{"compound": "NaRhSe2", "space_group": "No. 166", "method": "r2SCAN", "a-axis length [angstrom]": 3.778, "c-axis length [angstrom]": 19.75, "density [g/cm^3]": 5.790, "avg. NN distance r_NN [angstrom]": 2.635}
{"compound": "TlMgGaCl6", "space_group": "P312", "method": "PBEsol", "bulk modulus K [GPa]": 23}